Compound; Space group; Case; Functional; Remark; Result
BaVO2H; #123; on the lattice of SrVO2H; GAM; -; "D(E) averaged from about 0.4 eV below to about 0.4 eV above E_F 0.508 states/eV per atom; largest on-site spin moment 1.644 Bohr magnetons"
LaY3Zn3Ga; R-3m; R-3m order with 50% unlike pairs; r2SCAN+rVV10+SOC; -; D(E) averaged from about 0.4 eV below to about 0.4 eV above E_F 0.754 states/eV per atom
Ti2Re2S7Se; #156; at 2 GPa; rev-vdW-DF2; -; "D(E) averaged from about 0.4 eV below to about 0.4 eV above E_F 0.660 states/eV per atom; spin polarisation near the Fermi level 1.54 %; largest on-site spin moment 0.228 Bohr magnetons"
Sc3Ag3VSe8; R-3m; -; HSE06; -; "D(E) averaged from about 0.4 eV below to about 0.4 eV above E_F 0.332 states/eV per atom; spin polarisation near the Fermi level 17.65 %; largest on-site spin moment 1.927 Bohr magnetons"
Ce2PdIn8; #123; +3% uniaxial strain along [100], other dimensions held; r2SCAN; -; "D(E) averaged from about 0.4 eV below to about 0.4 eV above E_F 0.642 states/eV per atom; spin polarisation near the Fermi level 33.76 %; largest on-site spin moment 0.923 Bohr magnetons"
ScSb2; #129; on the lattice of USb2; HSE06; -; D(E) averaged from about 0.4 eV below to about 0.4 eV above E_F 0.592 states/eV per atom
Cd2Ta3O8; C2/m; on the lattice of Mg2Ta3O8; r2SCAN; -; D(E) averaged from about 0.4 eV below to about 0.4 eV above E_F 0.259 states/eV per atom
InSbTe3; #35; -; vdW-DF-C09; -; D(E) averaged from about 0.4 eV below to about 0.4 eV above E_F 0.359 states/eV per atom
BaGd2Se3; #12; +1.6% biaxial strain in the (100) plane, other dimensions held; r2SCAN; -; "D(E) averaged from about 0.4 eV below to about 0.4 eV above E_F 0.654 states/eV per atom; largest on-site spin moment 7.120 Bohr magnetons; strain energy E_s 6.472 meV/atom; mean biaxial stress (tension positive) 2.211 GPa"
NbMoSe4; #164; -; TASK; -; D(E) averaged from about 0.4 eV below to about 0.4 eV above E_F 0.362 states/eV per atom
AlGa3Sn4S4; #6; at 1.5 GPa; rVV10; doubtful: the cells may differ in a second way, such as a distortion that only some of them made, so their differences needn't come from the stated change; D(E) averaged from about 0.4 eV below to about 0.4 eV above E_F 0.331 states/eV per atom
Fe3Pb; #99; -; r2SCAN; not the ground state; "D(E) averaged from about 0.4 eV below to about 0.4 eV above E_F 0.846 states/eV per atom; largest on-site spin moment 2.913 Bohr magnetons"